Calculated properties

At the r2SCAN level, CaYPd<sub>8</sub>B<sub>2</sub> in P6/mmm shows a mass per unit volume of 8.73 g/cm3, an E<sub>compound</sub> − E<sub>competing</sub> phases of 43 meV atom⁻¹, a cohesive energy per atom of 4.89 eV atom⁻¹ and a total DOS at the Fermi energy of 0.25 per eV per atom. According to r2SCAN, Ti<sub>15</sub>Sb in P-6m2 (spin-unpolarized) has a mass per unit volume of 5.00 g/cm3, a cohesive energy per atom of 4.62 eV atom⁻¹ and a total DOS at the Fermi energy of 1.182 per eV per atom.